Simulation summary

Task: estimate the HISS+SOC result for C26H10N4O4 in P-1.
Answer: calculated band gap 0.73 eV

Q: What does HSE06 hybrid DFT give for Cu₂InBSe₄ in No. 40?
A: The calculated band gap is 0.38 eV.

Q: What does DFT (PBEsol) give for Sc₈BiSbTe₆ in No. 42 (+2% strain applied along the [010] axis)?
A: The calculated band gap is 0.00 eV.

Task: estimate the HSE06+D3(BJ) result for Ag2S3 in R-3m (at 5 GPa).
Answer: calculated band gap 0.00 eV

Q: What does ωB97X give for C2H12B2N2 in P21/c (at 2 GPa)?
A: The calculated band gap is 12.62 eV.

Task: estimate the HSE06+D3(BJ) result for C₇H₁₀O₅ in No. 4 (at 1.5 gigapascals).
Answer: calculated band gap 6.23 eV

Task: estimate the HSE06 hybrid DFT result for B1 BaS (+2.4% equibiaxial strain in (111)).
Answer: calculated band gap 3.07 eV
As measured, unstrained BaS (NaCl type, Fm-3m) has a band gap of 3.81 eV (single crystal, 2 K, indirect, X conduction band to Gamma valence band).

Q: What does HSEsol give for chalcopyrite ZnSiAs₂ in No. 122?
A: The calculated band gap is 1.73 eV.
As measured, it has a band gap of 1.7 eV (chalcopyrite, 298 K).

Task: estimate the SOGGA11-X result for Cd6S2SeTe3 in P3m1 (+2% uniaxial strain along [0001], other dimensions held).
Answer: calculated band gap 2.41 eV

Task: estimate the HLE17 result for C8H2I4O4 in C2/m (at 4.5 GPa).
Answer: calculated band gap 2.17 eV

Task: estimate the HSE06 hybrid DFT result for BiInSb₂Te₆ in No. 5 (ordered, space group Imm2, 42% unlike pairs).
Answer: calculated band gap 0.00 eV

Task: estimate the MGGAC result for Cd6TiO8 in Fm-3m.
Answer: calculated band gap 1.05 eV

Q: What does vdW-DF2 give for Cu₃AuSn₆ in No. 166 (-1% strain applied along the [0001] axis)?
A: The calculated band gap is 0.00 eV.

Q: What does DFT (PBEsol) give for ordered Ag₂Zn₀.₅Cd₀.₅O₄ in No. 216 (remark: doubtful: the cells may be in different spin or electronic states, so their differences needn't come from the stated change)?
A: The calculated band gap is 0.00 eV.

Q: What does M06-SX give for SnTaMoS₆ in No. 156?
A: The calculated band gap is 0.00 eV.

Q: What does evGW0@r2SCAN give for Hg₂Cd₄S₃Se₃ in No. 156?
A: The calculated band gap is 0.84 eV.

Task: estimate the DD-RSH-CAM result for MgZnSe2 in R3m.
Answer: calculated band gap 3.60 eV

Task: estimate the HSE06 hybrid DFT result for LuTiNO₂ in No. 74.
Answer: calculated band gap 1.37 eV

Task: estimate the DFT (PBEsol) result for YTi₂N₃ in No. 139.
Answer: calculated band gap 0.00 eV

Q: What does MS2 give for GeSb3 in R-3m?
A: The calculated band gap is 0.00 eV.

Q: What does B3PW91 give for In6AlGaPtO8 in F-43m?
A: The calculated band gap is 2.08 eV.

Task: estimate the HSE03 result for NaOH in R3m.
Answer: calculated band gap 5.02 eV

Task: estimate the LDA (VWN) result for HfNbS₄ in No. 164 (+2.4% strain applied along the [1-100] axis).
Answer: calculated band gap 0.00 eV

Task: estimate the HSE06 hybrid DFT result for Zn₈Ge in No. 139.
Answer: calculated band gap 0.00 eV

Q: What does r2SCAN meta-GGA give for Al₃SbAs₂ in No. 164 (ordered, space group P-3m1, 17% unlike pairs)?
A: The calculated band gap is 0.00 eV.

Q: What does PBEsol+SOC give for RhC4N2H4Br2 in Cmmm?
A: The calculated band gap is 0.00 eV.

Task: estimate the r2SCAN meta-GGA result for RuCo4Ni3 in Pmmm.
Answer: calculated band gap 0.00 eV

Q: What does rSCAN give for AcFeO₆I in No. 149?
A: The calculated band gap is 0.00 eV.

Q: What does HSE06 hybrid DFT give for SrMg2Te3 in P-3m1?
A: The calculated band gap is 1.76 eV.

Q: What does PBEsol+DMFT give for Sc₂CrMnCSi₂ in No. 8 (ordered, space group Cm, 33% unlike pairs)?
A: The calculated band gap is 0.00 eV.

Task: estimate the mBEEF result for LaIr₃B in No. 221.
Answer: calculated band gap 0.00 eV

Q: What does DFT (PBEsol) give for Sc₆Zn₆SnGe₂ in No. 12?
A: The calculated band gap is 0.00 eV.